Calculated properties

At the MACE-MPA-0 (machine-learned potential) level, HfV6P4 (P-6m2) (remark: without LO-TO splitting) shows a highest zone-center phonon of 476 cm-1.
At the r²SCAN level, Ti8Fe6CoIr (I4/mmm) (remark: doubtful) shows a density of states within about 0.4 eV of the Fermi level of 0.515 states/eV per atom, a spin polarisation near the Fermi level of 28.10 %, a shear modulus (Hill average) of 88.44 GPa, a Young's modulus (Hill average) of 217.4 GPa, an elastic constant C11 of 244.1 GPa and an elastic constant C12 of 79.32 GPa.
At the GGA-PBEsol level, Nb3Ag (Pm-3n) (remark: without LO-TO splitting) shows a highest zone-center phonon of 211 cm-1.
According to PBEsol+DMFT, V5Ge3 (P63/mcm) (+1% uniaxial strain along [1-100]) has a calculated band gap of 0.00 eV. In experiments on unstrained V5Ge3 (I4/mcm), the band gap is 0 eV (metallic, no gap).
According to GGA-PBEsol, LiZrRhSn (F-43m) has a volume of 16.4 Å³/atom.
At the PBEsol+SOC level, Pt4CoNi5 (P4/mmm) shows a magnetic moment of 0.58 μB/atom.
According to DFT-LDA, Hg3CdS2Se2 (Cmm2) has a calculated band gap of 0.00 eV.
According to WC, YPtAu4 (F-43m) has a formation energy of -0.40 eV/atom.
According to rVV10, C20H28I2O4 (P21/c) has a formation energy of -0.26 eV/atom.
At the CHGNet 0.3.0+D3(BJ) (machine-learned potential) level, C5H10CdN4O4S2 (P212121) (4 GPa) shows a volume of 9.1 Å³/atom.
According to r2SCAN+D3(BJ), C6H4ClNO (P21) has a volume of 11.5 Å³/atom.
At the r²SCAN level, AgH2OCl (Pmma) (+1% biaxial strain in the (001) plane) (remark: doubtful) shows a hole mass (harmonic mean over directions) of 1.075 m_e.